Calculated properties

With optB88-vdW, we obtain for the (11-20) face of PtAuAg2 in R-3m, No. 166 (7.0 Å film) an E_vac − E_F of 4.58 eV.

With v2-sregTM, we obtain for a neutral Pd vacancy (site 4 of 5) in MnPd14Ga in P4/mmm (32-atom cell) (remark: doubtful) a total magnetization of the cell of 10.94 μ_B.

Calculations on BaPdNiO4 in Imma, No. 74 with GAM (remark: doubtful: it relaxed to a cell whose proportions differ from the given one's by over 8%) yield a largest on-site spin moment of 1.456 μ_B.

With r2SCAN, we obtain for the (110) face of TiTaW2 in F-43m, No. 216 (4.5 Å film) a specific surface energy of 2.71 J/m2.

Calculations on the (010) face of BaPt2AsSb in P21/m, No. 11 (9.3 Å film) with PET-OMAD-S (machine-learned potential) (remark: doubtful: the cells may differ in a second way, such as a distortion that only some of them made, so their differences needn't come from the stated change) yield a specific surface energy of 0.68 J/m2.

Calculations on a silver dopant on a gold site (next to 6 Al and 3 Sc) in ScAuAl in P-62c, No. 190 (1 in 12) with vdW-DF3-opt2 (remark: doubtful: the cells may differ in a second way, such as a distortion that only some of them made, so their differences needn't come from the stated change) yield a D(E) averaged from about 0.4 eV below to about 0.4 eV above E_F of 0.375 states/eV per atom.

Calculations on a neutral tellurium vacancy defect in Pb4S2SeTe in Pm, No. 6 (32-atom cell, from the pure elements) with vdW-DF-C09 (remark: doubtful: it includes the strain energy of another functional's geometry) yield a formation enthalpy of 1.69 eV.

With PET-OMAD-S (machine-learned potential), we obtain for ZrAuGe2 in P4/nmm, No. 129 a minimum optical phonon frequency ω_min at the Γ point (imaginary modes negative) of 30.23 cm^-1.